Computed values

Mo single atom + V_S(top) in free-standing 1H-WS2 monolayer | r²SCAN+rVV10 (remark: not checked against measurements; from below, a trap on the path costs more to leave; assumes that the spin changes freely) | through-sheet diffusion barrier from above, starting at the landing site 4.87 eV | out-of-plane diffusion barrier across the sheet from the bottom side, from the landing site 2.46 eV
amorphous InGaZnO4 (a-InGaZnO4), In atom (bonded to 5 O; 3.49 Å from the defect) at interstitial H (charge +1; as a hydroxyl; nearest metals Ga at 2.3 Å, In at 2.7 Å, In at 2.8 Å, Ga at 2.8 Å and In at 3.0 Å) | HSE06 on r²SCAN geometries (remark: such values missed their lab check, which had only other elements; a learned potential made the glass) | C_Q(¹¹⁵In) -278 MHz
wurtzite Zn0.67Mg0.33O:Y with 4.17% cation-site substitution and 2.08% of cation sites vacant for charge compensation, unstressed, disorder represented by a single Zn29Mg16Y2O48 quasirandom cell | r²SCAN+rVV10 (remark: not checked against measurements) | static dielectric constant in the c-plane, strain-clamped 7.35 | ε∥(0) for E ∥ c at fixed strain 9.41
gas-phase dissociative ionization e⁻ + LiMe → Li + CH3⁺ + 2 e⁻ | ωB97M-V//ωB97X-D3(BJ) (remark: not checked against measurements) | thermochemical threshold Eth(0 K) 11.86 eV